First-principles data

[HSE06 on r²SCAN geometries] rutile GeO2 (P42/mnm) with Nb on 6.25% of the Ge sites (2.2×10²¹ cm⁻³), periodic array of neutral dopants, at the undoped r2SCAN lattice, no spin-orbit coupling (remark: not checked against measurements): band-center energy of the second-lowest Nb d level in the majority-spin conduction band, referenced to the VBM = 5.67 eV, second-lowest majority-spin Nb d conduction-band level bottom above the VBM = 5.64 eV, second-lowest majority-spin Nb d CB-level top, E − E_VBM = 5.69 eV, occupation of the second-lowest Nb-d state within the conduction band (majority-spin channel) = 0.0 %, percentage of the second-lowest majority-spin Nb d level in the conduction band residing on the Nb atom = 79 %